rVV10 run on Hf2 Se8 Ti1 Zr1 [#10], vanadium substituting for Hf, 1 in 6 finished: substitution energy E_sub = 2.32 eV
HSE run on beta′-TiCu₄, Mo substituting for Ti, 1 in 6 finished: substitution energy E_sub = 2.43 eV
MS1 run on Cr1 K1 Na2 O4 [#121], Ba substituting for K, 1 in 4 (remark: doubtful: it includes the strain energy of another functional's geometry) finished: substitution energy E_sub = -2.31 eV
optB88-vdW run on Ga4Al4AsSb7 [Cm], Sn substituting for Al (site 4 of 4), 1 in 12 (remark: doubtful: it includes the strain energy of another functional's geometry) finished: substitution energy E_sub = 1.08 eV
HSE run on Ga1 In1 O4 Zn1 [#160], Cr substituting for In, 1 in 4 finished: substitution energy E_sub = -1.43 eV
r²SCAN run on Cu1 In1 Mg1 Te3 [#8], Cd substituting for In, 1 in 6 finished: substitution energy E_sub = 0.29 eV
WC run on Nb6Zn7 [R-3m], In substituting for Zn (6-fold site), 1 in 28 (remark: doubtful: it includes the strain energy of another functional's geometry) finished: substitution energy E_sub = 0.54 eV
OFR2 run on Ge3 Si1 [#5], Ga substituting for Si (next to 3 Ge and 1 Si), 1 in 6 (remark: doubtful: it includes the strain energy of another functional's geometry) finished: substitution energy E_sub = 0.38 eV
PET-OMat-S (machine-learned potential) run on In3 Pd4 [#148], Al substituting for In, 1 in 12 finished: substitution energy E_sub = -0.78 eV
r²SCAN run on SnGe9 [Cm], P substituting for Ge (site 4 of 5), 1 in 27 finished: substitution energy E_sub = 0.68 eV
HSE06+D3(BJ) run on In4 S1 Se3 [#186], Cl substituting for S, 1 in 6 (remark: doubtful: it includes the strain energy of another functional's geometry) finished: substitution energy E_sub = 1.13 eV
GGA-PBEsol run on Ba3 Cs2 Cu2 S10 Sb2 [#2], Br substituting for S (site 1 of 5), 1 in 20 finished: substitution energy E_sub = 0.14 eV